Compound	Symmetry	System	Method	Near-Fermi-level density of states (DOS, window half-width ≈ 0.4 eV) [states/eV per atom]
Ir2RhGa6	P-3m1	neutral Ir vacancy, 36-atom cell	DFT-r2SCAN	0.406
YCuAs2	C2/m	neutral point defect O_{i}, 32-atom cell	DFT-r2SCAN	0.149